DFT (PBEsol) gives Au2GaGe2 (Cmc21, #36) a density of states N(E) averaged over approximately EF ± 0.2 eV of 0.287 states/eV per atom, a Hill shear modulus of 20.93 GPa, an E_VRH of 57.95 GPa, a ν (Hill average) of 0.384, a vL (polycrystal) of 3.354 km/s and a speed of sound (shear waves, polycrystal) of 1.454 km/s.

DFT (r2SCAN) predicts that Hf2Pt3Si4 (P-3m1, #164) has a density of states N(E) averaged over approximately EF ± 0.2 eV of 0.320 states/eV per atom.

AM05+U gives EuNi2Ga (P63/mmc, #194) a density of states N(E) averaged over approximately EF ± 0.2 eV of 0.574 states/eV per atom, a spin polarisation near the Fermi level of 6.69 % and a largest single-site spin moment (m_max) of 6.743 μB.

optPBE-vdW predicts that La3ZrIr2Rh2 (P4mm, #99) (on the lattice of Y3ZrIr2Rh2) has a density of states N(E) averaged over approximately EF ± 0.2 eV of 0.560 states/eV per atom.